## zircon-type lutetium orthovanadate [I4₁/amd], sodium incorporated on the lutetium sublattice, 1 out of 6
DFT-HSE06 results
remark: doubtful: it includes the strain energy of another functional's geometry
ΔE_sub: 11.4 eV

## MgLaRhSi2 [I-4m2], (100) surface, 6.2 Å film
DFT-r2SCAN results
surface energy σ: 1.5 J/m2